Calculations on CoPt$_{7}$ (Fm$\bar{3}$m) with MS0 (remark: doubtful: the cell isn't fully relaxed) yield an enthalpy of formation of -0.1 eV atom⁻¹.